First-principles data

DFT-r2SCAN predicts that Ga12AgTb4 [#229] has a density of 8.14 g/cm³, an energy above competing phases of 8 meV/atom and a states at Fermi level of 0.34 per eV per atom.

DFT-r2SCAN predicts that Mn2FeAl3 [P4/mmm] has a density of 5.15 g/cm³, an energy above competing phases of 17 meV/atom, a cohesive energy of 3.94 eV/atom and a states at Fermi level of 0.48 per eV per atom.

DFT-r2SCAN gives InAuO2 [#194] a density of 9.68 g/cm³, an energy above competing phases of 26 meV/atom and a cohesive energy of 4.05 eV/atom.

r2SCAN+rVV10 gives Pd3MgP16F48 [#216] a density of 2.67 g/cm³, an energy above competing phases of 146 meV/atom, a cohesive energy of 4.07 eV/atom and a states at Fermi level of 0.22 per eV per atom.

DFT-r2SCAN gives CdAu5Ce [#119] a density of 14.45 g/cm³, an energy above competing phases of -5 meV/atom, a cohesive energy of 3.67 eV/atom and a states at Fermi level of 0.44 per eV per atom.

DFT-r2SCAN gives Zr23PtN12 [#25] a density of 7.09 g/cm³, an energy above competing phases of 136 meV/atom, a cohesive energy of 6.69 eV/atom and a states at Fermi level of 0.47 per eV per atom.

DFT-r2SCAN gives Pd3Au2 [P21/m] a density of 14.78 g/cm³, an energy above competing phases of 32 meV/atom, a cohesive energy of 3.86 eV/atom and a states at Fermi level of 1.12 per eV per atom.

DFT-r2SCAN gives Ir2Co3 [#12] a density of 14.92 g/cm³, an energy above competing phases of 68 meV/atom, a cohesive energy of 5.62 eV/atom and a states at Fermi level of 1.07 per eV per atom.

DFT-r2SCAN predicts that Sn2O3 [#14] has a density of 6.16 g/cm³, an energy above competing phases of 8 meV/atom and a cohesive energy of 4.64 eV/atom.

DFT-r2SCAN predicts that Os2USi2 [#139] has a density of 13.44 g/cm³, an energy above competing phases of -87 meV/atom, a cohesive energy of 6.89 eV/atom and a states at Fermi level of 0.61 per eV per atom.

DFT-r2SCAN gives Al2Rh3Nb [#164] a density of 8.77 g/cm³, a cohesive energy of 5.82 eV/atom and a states at Fermi level of 0.90 per eV per atom.

DFT-r2SCAN gives TaNb2C2 [R-3m] a density of 10.07 g/cm³, an energy above competing phases of 30 meV/atom, a cohesive energy of 7.86 eV/atom and a states at Fermi level of 0.32 per eV per atom.